First-principles data

compound, symmetry, case, functional, remark, result
D019 Ti₃Sn, P6₃/mmc, "substitutional Li impurity at the Sn site, 1 out of 6", r2SCAN, -, energy of substitution 2.5 eV
HgTeSe₂, -, two-dimensional crystal, HSE06, -, VBM depth below vacuum 5.9 eV
InGa₃TeSe₃, Cm, "two-dimensional crystal, 1 ML", r2SCAN+D3(BJ), -, conduction-band effective mass 0.17 mₑ
Y2RuNi, Fm-3m, -, PBEsol, -, formation energy -0.3 eV atom⁻¹
GeSi3C3Sn, Amm2, -, r2SCAN+D3(BJ)-ATM, -, D(E) averaged from about 0.4 eV below to about 0.4 eV above EF 0.080 states/eV per atom
Ta2RuSi2, C2/m, -, HSE06, -, D(E) averaged from about 0.4 eV below to about 0.4 eV above EF 0.331 states/eV per atom
Hf₄Ti₃N₇, R3m, "substitutional C impurity at the N site (site 5 of 7), 14.3% C doping", r2SCAN, -, lattice parameter a 3.149 Å; avg. dopant–NN distance (6 neighbors) 2.247 Å; atomic volume change ΔΩ/Ω0 1.254 %
stannite Cu₂ZnSiTe₄, I-42m, "substitutional Sn impurity at the Zn site, 1 out of 4", r2SCAN+D3(BJ)-ATM, doubtful, M_tot per cell 0.222 μB; largest local magnetic moment (spin contribution) 0.030 μB
Cu₁₁Ga₃, Pm, "substitutional Si impurity at the Ga site (site 1 of 2), 1 out of 6", r2SCAN, -, energy of substitution 0.2 eV
Ta₅W₅Mo₂, C2/m, -, r2SCAN, -, D(E) averaged from about 0.4 eV below to about 0.4 eV above EF 0.566 states/eV per atom
Sr₂In₃, C2/m, -, PBEsol, -, D(E) averaged from about 0.4 eV below to about 0.4 eV above EF 0.749 states/eV per atom
La8P3NS3, R-3m, "Se substituting for S, 1 in 6", HSE06, -, D(E) averaged from about 0.4 eV below to about 0.4 eV above EF 0.524 states/eV per atom
Mg2GeSiO6, P21/c, "(010) surface, 7.6 Å film", MS0, -, electron affinity 3.3 eV
Ru₂RhAl₃, P4/mmm, "neutral missing Al atom (next to 8 Ru), simulation box of 24 atoms", r2SCAN+SOC, -, D(E) averaged from about 0.4 eV below to about 0.4 eV above EF 0.726 states/eV per atom
Nb₂VRh, P4₂/mmc, "substitutional Mo impurity at the vanadium site, 1 out of 8", r2SCAN, -, D(E) averaged from about 0.4 eV below to about 0.4 eV above EF 0.962 states/eV per atom
LaRuGe₃, I4mm, "substitutional Si impurity at the Ge site (5-fold site), 1 out of 15", r2SCAN, -, energy of substitution 0.0 eV